First-principles data

rutile TiO2 with 2 Mg for Ti and 2 O vacancies in 8 formula units, lowest arrangement found, stress-free, space group P1, the ideal rutile cell's axes a ≤ b, single domain at 0 K and fixed strain | r2SCAN+rVV10 with PBEsol's Born charges and ε∞ (remark: this method missed its lab check; the rutile cell is probably only metastable; undoped rutile TiO2 comes out much too soft) | average static dielectric constant 23.1 | static dielectric tensor component εaa 24.8 | static permittivity εb 25.6 | static relative permittivity along the c axis 19.1